Calculated properties

## SiO2 in a low-density amorphous state, one NH3 molecule
transition-state theory on r2SCAN on r2SCAN+rVV10 geometries results
remark: not checked against measurements; the glass is a bond-switching model; uncertain by an order of magnitude or more; a real film may be far more permeable; in some cells the top is approximate, as no saddle converged, or what the saddle joins is unconfirmed, or a lower path may be missing, or one of the path's saddles is unconfirmed, so the barrier may be too low
log10 permeability in mol/(m s Pa) at 200 °C (dilute-gas limit, median of 5 cells): -15.5
log10 permeability in mol/(m s Pa) at 400 °C (dilute-gas limit, median of 5 cells): -15.1
log10 permeability in mol/(m s Pa) at 900 °C (dilute-gas limit, median of 5 cells): -14.6